r2SCAN+D3(BJ) predicts that As₂Sb₂S₃Se₃ (space group R3m) has a lowest optical phonon at the zone centre (negative if imaginary) of -62.14 cm⁻¹.
vdW-DF3-opt2 predicts that NbIrAgPt (space group Pmmm) has a volume of 15.8 Å³ per atom.
DFT (LDA) predicts that Mg₃CdB₈ (space group P6/mmm) has a calculated band gap of 0.00 eV.
DFT-HSE06 predicts that TlAuI₂ (space group C2/m) has a calculated band gap of 2.41 eV.
DFT-HSE06 gives HfNi₂Si₂ (space group I4/mmm) (-1% uniaxial strain along [001]) a volume of 13.3 Å³ per atom.
DFT-r2SCAN predicts that AgInGa₄S₄Se₄ (space group P-42m) (+1.5% shear strain between [110] and [001]) has a calculated smallest direct gap of 1.119 eV.
DFT-PBEsol gives SrCaMgAsP (space group Cmc2₁) (remark: doubtful) a mean electronic relative permittivity of 8.850 and a long-wavelength refractive index (mean over directions) of 2.975.
r2SCAN+D3(BJ)-ATM+SOC gives HfW₂O₈ (hafnium tungstate) (space group P-3m1) (-1.6% biaxial strain in the (0001) plane) a calculated smallest direct gap of 4.078 eV.
DFT-PBEsol predicts that Al3PAs2 (space group I-4m2) (at 2 GPa) has a volume of 21.5 Å³ per atom.
DFT-HSE06 predicts that Na₂TiTeO₆ (space group R3) (-1.6% biaxial strain in the (0001) plane) (remark: without LO-TO splitting) has a highest zone-center phonon of 740 cm⁻¹.
PET-OMAD-S (machine-learned potential) predicts that Hg3S2Te (space group Imm2) has a volume of 28.2 Å³ per atom.
DFT-r2SCAN predicts that CdZn₃SeTe₃ (space group R3m) (at 8 GPa) has a lattice constant a of 4.155 Å, a lattice constant c of 40.71 Å, a density of 6.304 g/cm³, a mean distance to the nearest neighbour of 2.499 Å, a shortest distance from Zn to its first shell of neighbours of 2.366 Å and a longest distance from Zn to its first shell of neighbours of 2.544 Å.